zinc-blende SiC, silicon-site cobalt (CoSi), total magnetic moment 3 μB for q = 0 and 4 μB for q = -1, metastable configuration at q = 0 by HISS (remark: the spin is unsure) -> ΔQ (0/-1) 0.78 amu^½ Å, maximum atomic displacement between charge states 0 and -1 0.06 Å